compound & space group & case & method & remark & result \\
\hline
gaseous GeMe3 & - & name: trimethylgermanium & G0W0@ωB97X-D3(BJ)//ωB97X-D3(BJ) & not checked against measurements & electron binding energy of occupied level 7, numbered downward from the highest with degenerate levels taken together 16.1 eV; electron binding energy of occupied level 8, numbered downward from the highest with degenerate levels taken together 22.0 eV; electron binding energy of occupied level 9, numbered downward from the highest with degenerate levels taken together 22.8 eV \\
surface reaction CH3OH(ads) → CH3O(ads) + H(ads) on Ru(10-15) precovered with 1.8 ethylcyclopentadienyl groups per nm² & - & 1.69 nm² surface supercell & rev-vdW-DF2 & this method missed its lab check on clean surfaces' barriers & activation barrier relative to the adsorbed reactant 0.49 eV; Ea,rev (from separately adsorbed products) 1.53 eV \\
O vacancy near the interface of SiO2 on a Si0.5Ge0.5(001) layer strained to the Si lattice & - & 2.0 Å into the amorphous SiO2 from interface 1, total charge 0, reaction: Si-Si + HF → Si-F + H-Si & HISS & one path at one site in one model; an end point may not be fully relaxed; the path dips below its end; the products have a lower arrangement; not checked against measurements & ΔE_rxn -0.75 eV \\
α-quartz silicon(IV) oxide & No. 154 & nearest-neighbor Al_Si–Li_i pair, most favourable atomic arrangement for each defect charge & HSE06 hybrid DFT & the supercell may bias an open shell's anisotropy; not checked against measurements & lowest eigenvalue of the elastic dipole tensor in charge state +1, with the Fermi level at the VBM (positive for lattice expansion) -1.4 eV; middle eigenvalue of the elastic dipole tensor, charge state +1, EF at the valence band maximum (positive for lattice expansion) 3.2 eV; maximum eigenvalue of the elastic dipole tensor Pij for q = +1 and EF = E_VBM (positive = expansive) 5.9 eV \\
fluorinated monoclinic HfO2(-111), with 18.3 F per nm² & - & reaction HfBr2* + 2 F* → Hf vacancy + HfF2Br2(g) at a top Hf atom (originally bonded to 6 F; already out on the surface, 6.3 Å from its lattice site), in a rebuilt form of the surface, 1.31 nm² cell & r²SCAN+rVV10 & not checked against measurements; the surface has many rebuilt forms, and lower ones may exist; the surface is metastable, as it has a lower form & desorption energy (E_des) of the etch product 2.69 eV \\
NiAl & Pm-3m & cleavage through a sheet of Al on Ni sites in the (110) plane, 2.16 Al per nm² or 1 per 4 primitive cells of the plane, neutral cell, cut between atomic planes 2.02 Å apart, with Ni and Al outermost on both sides & r2SCAN meta-GGA & not checked against measurements & change in rigid work of separation per Al atom relative to the pure crystal -0.89 eV; ideal cleavage strength (rigid separation) 26.5 GPa; relative change in cohesive strength (peak traction) vs. the pure crystal -5.2 % \\
α-aluminum(III) oxide & - & Hg_Al, charge +1, spin 1, about C3 symmetry, nucleus: Al with 6 O at 1.84 to 1.98 Å, 3.27 Å from the atom with the most spin, mean of 3 alike & PBEsol on HSE06 geometries & - & e²qQ/h of ²⁷Al 2.59 MHz; spin-up minus spin-down electron count in the atom's Voronoi cell 0.000 electrons \\
a Ga dangling bond (backed by three N) with added OH near the interface of Si3N4 on the polar faces of Al0.25Ga0.75N & - & 0.6 Å into the Al0.25Ga0.75N from interface 1, the metal face, (0001), of Al0.25Ga0.75N against Si3N4 & HSE06 hybrid DFT & one site in one model; the passivant also bonds to other atoms; its depth differs with its charge & total spin magnetisation in charge state 0 0.00 μ_B \\
amorphous In-Ga-Zn-O (In:Ga:Zn = 2:3:1) & - & O atom (of a hydroxyl; neighbours In at 2.23 Å (which has 6 O), In at 2.26 Å (5 O), In at 2.40 Å (6 O); H at 0.984 Å; 0.98 Å from the defect) at interstitial H (charge +1; as a hydroxyl; nearest metals Ga at 2.5 Å, In at 2.6 Å, In at 2.6 Å, In at 2.8 Å and Zn at 3.2 Å) & r²SCAN with a full core hole & such values missed their lab check; a learned potential made the glass; includes a lasting rearrangement of the glass & change in oxygen K-edge X-ray absorption onset energy from that of the same atom without the defect 2.45 eV; O K-edge NEXAFS centroid shift referenced to the same atom without the defect 0.54 eV \\
MoF5 adsorbed on Si-terminated Mo3Si(110) precovered with 7.4 Cl per nm² & - & 1.35 nm² cell & optB88-vdW//rev-vdW-DF2 & the same calculation in rev-vdW-DF2 missed its lab check on clean surfaces; the layer rearranges into a higher form than its reference, and a lower one may exist; it may split as it lands; an adsorbed state may be short-lived & adsorption energy relative to that on the clean surface (positive = destabilized) 1.76 eV \\
a-InGaZnO4 (6.9 OH/nm²) & - & band of the antisymmetric deformation of CH3 bonded to C (6 modes per cell) at the reacting site before the step O-SiH2(NHtBu)* + H2O → O-SiH2(OH)* + tBuNH2 (earlier: SiH2(NHtBu)2 binds at O-H and loses NHtBu as tBuNH2), 1.2 nm² supercell & r²SCAN+rVV10 & such values missed their lab check in r2SCAN+rVV10; one small patch, and a learned potential made the glass & intensity-weighted mean harmonic frequency 1491 1/cm; harmonic wavenumber with deuterium substituted for hydrogen 1063 1/cm \\
β-Si3N4(0001) with 6.0 NH2 and 6.0 NH per nm² & - & one impact of a neutral 25 eV Ar atom, incident along the normal, on a line that passes 1.55 Å from H 0.1 Å above the top and 0.40 Å from H 0.8 Å below the top, slab at 0 K & r²SCAN molecular dynamics & not checked against measurements; one trajectory, not a mean & no. of slab bonds still broken at the end 0.00 \\
uncovered (111) face of iridium & - & Ir atom (bonded to 6 O) of intact adsorbed Ir(acac)3, coverage = 0.63/nm2 & r²SCAN+rVV10 & - & shortest Ir-O bond distance 2.00 Å; longest Ir–O bond 2.08 Å; z coordinate relative to the highest non-hydrogen atom of the slab without adsorbate 3.1 Å \\
cubic boron monoarsenide & - & Cr_B, most favourable atomic arrangement for each defect charge & DD-r²SCAN & not checked against measurements & lowest principal elastic dipole moment at charge 0 (positive sign: defect expands the lattice) 9.7 eV; middle principal value of the elastic dipole tensor Pij at q = 0 (positive = expands the crystal) 10.7 eV; highest principal component of the elastic dipole tensor, P_max (charge state 0, positive for expansion of the host) 23.1 eV \\
amorphous In-Ga-Zn-O (In:Ga:Zn = 1:3:6) & - & Zn atom (bonded to 4 O and 1 H; to 4 O without the defect; 1.90 Å from the defect) at interstitial H (charge -1; as H on metal; nearest metals In at 1.8 Å, Zn at 1.9 Å, Zn at 2.5 Å, Zn at 3.0 Å and Zn at 3.0 Å) & r2SCAN meta-GGA & not checked against measurements; a learned potential made the glass; usually not the lowest form at this charge; without the cell's charged background, about 0.2 eV higher per unit of positive charge; with the core hole its sign may differ & Zn 1s BE shift (initial state only) vs. mean Zn BE of the defect-free film 0.00 eV; Zn 1s binding energy shift without final-state effects, relative to the same atom in the absence of the defect -0.03 eV \\
product complex of the gas-phase abstraction MoH2Cp2 + F → MoHCp2 + HF & - & S = 1/2 & PBE0-D3(BJ)//ωB97X-D3(BJ) & not checked against measurements & H − H(separated reactants) at 298 K -318.5 kJ mol⁻¹ \\
4H-carborundum & No. 186 & Hg_Si, 4H polytype, charge -1, spin 1/2, on the hexagonal site of Si, about C1 symmetry, nucleus: C with 4 Si at 1.87 to 1.89 Å, 6.41 Å from the atom with the most spin & DD-PBE0 on HSE06 geometries & - & ¹³C isotropic hyperfine parameter a_iso 8.63 MHz; ¹³C anisotropic hyperfine parameter b (A∥ = a + 2b) 6.45 MHz; spin-up minus spin-down electron count in the atom's Voronoi cell 0.055 electrons \\
RuSi (ruthenium monosilicide) & No. 221 & Re in solid solution, Δμi ≤ 0 and vacancy E_f ≥ 0 as the only bounds on the rich limits, no limits from other compounds & RPBE on r²SCAN geometries & not checked against measurements & Ru-rich equilibrium activation enthalpy of interstitial diffusion, with its most stable site as the zero of energy 8.34 eV; Si-rich equilibrium activation enthalpy of interstitial diffusion, with its most stable site as the zero of energy 8.81 eV \\
CoSi (cobalt monosilicide) & No. 198 & P_i, P replaces Si, displaced Si sits on a Co site, displaced Co goes off-lattice (lowest-energy site), 6 Co/2 Si neighbours, vs. gas-phase P2 & r2SCAN meta-GGA & not checked against measurements & E_sol (no ZPE) 4.95 eV; dissolution energy including zero-point vibrational energy 5.00 eV \\
Ni (nickel) & No. 225 & open [11-2] step on the (111) surface, non-reconstructed (132) vicinal slab, 1 ML step height, 4.9 Å terrace width & GGA-PBEsol & - & step relaxation energy per period (unrelaxed minus relaxed) 89 meV; number of extra broken bonds per step period relative to the terraces (2.94 Å cutoff) 4; periodicity L along the step direction 4.24 Å; ledge height 2.00 Å \\
amorphous oxide of In and Zn in the atomic ratio 2:1 & - & Zn atom (bonded to 4 O; 2.03 Å from the defect) at an O vacancy (charge +2; the missing O was bonded to 3 In and 1 Zn; nearest metals Zn at 2.0 Å, In at 2.4 Å, In at 2.5 Å, In at 2.6 Å and In at 3.3 Å) & HSE06 on r²SCAN geometries & such values missed their lab check; a learned potential made the glass & ⁶⁷Zn quadrupole coupling constant (C_Q) -21.5 MHz \\
exchange reaction MoI4(g) + Zn(C2H5)2(g) → Mo(C2H5)I3(g) + Zn(C2H5)I(g) & - & - & ωB97X-D3(BJ) & - & Mo–I bond distance (reacting bond, first reactant) 2.53 Å; Mayer bond order of the first reactant's reacting molybdenum–iodine bond 1.28; net charge on the Mo atom in reactant 1 by Hirshfeld partitioning 0.34 e; Zn–C interatomic distance for the bond undergoing reaction in the second reactant 1.96 Å; second-reactant Mayer bond order for the Zn–C bond that undergoes reaction 0.97; Hirshfeld charge on Zn in the second reactant 0.48 e \\
reaction Rh(CO)* → Rh* + CO* on Si-terminated MnP-type RhSi(011) (axes b < a < c) precovered with 15.2 Si per nm² & - & 1.58 nm² surface supercell & harmonic transition-state theory on optB88-vdW//rev-vdW-DF2 & the same calculation in rev-vdW-DF2 missed its lab check on clean surfaces' barriers; the surface itself rearranges & lg(k_fwd/s⁻¹) at 200 °C 1.5; lg(k_fwd/s⁻¹) at 300 °C 3.3; lg(k_fwd/s⁻¹) at 400 °C 4.6 \\
monoclinic ZrO2(-111) hydroxylated to 4.5 bridged OH groups/nm² & - & O atom (bonded to 2 H, and to Zr of the surface; donating an H bond to O) of intact adsorbed H2O, coverage = 0.75/nm2 & r²SCAN ΔSCF on r²SCAN+rVV10 geometries & its lab check passed, but had no case like this; a bond of the surface opens & O 1s binding energy (referenced to the vacuum level of the adsorbate-free surface, calibrated to one measured line) 537.59 eV; O 1s chemical shift referenced to the substrate's own O 1s line 2.93 eV; O 1s core-level shift excluding final-state screening, relative to the same line of the substrate 1.09 eV; final-state contribution to the O 1s core-level shift relative to the substrate peak 1.84 eV \\
bixbyite diindium trioxide & - & Au_In, In site surrounded by 6 O atoms averaging 2.18 Å away, m_tot(q = +2) = 0 μB, m_tot(q = +1) = 1 μB & HSE06 hybrid DFT & one charge is never the lowest (negative U); the carrier changes its orbital on the way; the host also self-traps holes; such barriers missed their lab check, and real ones can be far lower & ΔEb for hole capture, q = +1 (classical, from potential energy curves along the configuration coordinate) 0.00 eV; Marcus-theory energy barrier to hole capture, initial charge +1 0.00 eV \\
WC (tungsten monocarbide) & No. 187 & WC prototype, isotropic in-plane tensile strain in (0001), out-of-plane dimension relaxed & GGA-PBEsol & - & average biaxial true stress at 12% equibiaxial strain 64.0 GPa; average biaxial true stress at 14% equibiaxial strain 68.2 GPa \\
cluster of 5 Co atoms on the bare AlN(10-10) surface & - & most stable structure located, not reacted with the substrate & GGA-PBEsol & the same calculation in r2SCAN+rVV10 missed its lab check & −E_form per atom of the adsorbed cluster, relative to isolated adatoms (positive = stable) 0.96 eV; adatom detachment energy (one atom, final state an isolated adatom) 1.74 eV; ΔE per atom relative to bulk metal 1.54 eV; Eb/n relative to isolated gas-phase atoms (positive = bound) 4.28 eV; energy required to break up into separate 3- and 2-atom clusters on the surface 1.72 eV \\
bare Ge(001)-2×1 surface & - & reaction SiH2Br2(g) → SiH2Br* + Br* (dissociative adsorption; the two halves go to facing atoms of two dimer rows) at whichever two nearby dimer atoms give the lowest path (bare Ge and bare Ge), surface cell area 2.56 nm² & r²SCAN+rVV10 & - & ZPE shift of the initial-state adsorption energy (before reaction) 0.01 eV; difference in zero-point energy between the product and the separated reactants (product minus reactants) 0.01 eV \\
bare Mo(110) & - & band of the symmetric stretch of H bonded to Mo and Si (mixed with the antisymmetric stretch of H bonded to Mo and Si; one mode per cell) at the reacting site after the step SiH2Cl* → SiH2* + Cl* (earlier: SiH2Cl2 dissociates at its bond to Cl), 1.1 nm² cell & GGA-PBEsol & such values missed their lab check in r2SCAN+rVV10; the product may have lower forms & harmonic frequency 1570 1/cm \\
Ta (elemental tantalum) & No. 229 & N interstitial migration & PBEsol + harmonic transition-state theory on rescaled r²SCAN geometries and vibrations & the same calculation in r2SCAN missed its lab check on diffusivities & base-10 logarithm of the diffusivity D (m²/s) at 100 °C -26.9; base-10 logarithm of the diffusivity D (m²/s) at 400 °C -17.8; base-10 logarithm of the diffusivity D (m²/s) at 800 °C -13.7; activation energy for diffusion from the Arrhenius slope at 400 °C 1.50 eV; log10 of the diffusion pre-exponential factor D0 (m²/s) at 400 °C -6.6 \\
amorphous oxide of Ga and Zn in the atomic ratio 1:5 & - & Zn atom (bonded to 4 O; 3.00 Å from the defect) at an O vacancy holding two H (charge 0; as two H on metals; the missing O was bonded to 4 Zn; nearest metals Zn at 2.0 Å, Zn at 2.1 Å, Zn at 2.4 Å, Zn at 2.8 Å and Zn at 2.9 Å) & r2SCAN meta-GGA & not checked against measurements; a learned potential made the glass; includes a lasting rearrangement of the glass; with the core hole its sign may differ & Zn 1s BE shift (initial state only) vs. mean Zn BE of the defect-free film -0.34 eV; Zn 1s binding energy shift without final-state effects, relative to the same atom in the absence of the defect -0.37 eV \\
reaction AlCpI2* → AlI2* + (Cp)* on Al/Cu-terminated η2-CuAl(001) (axes b < c < a) & - & - & harmonic transition-state theory on rev-vdW-DF2 & this method missed its lab check on barriers; an adsorbate's ring lies on the surface, and has nearly left its metal & lg(k_fwd/s⁻¹) at 200 °C 3.0; lg(k_fwd/s⁻¹) at 300 °C 4.8; lg(k_fwd/s⁻¹) at 400 °C 6.0 \\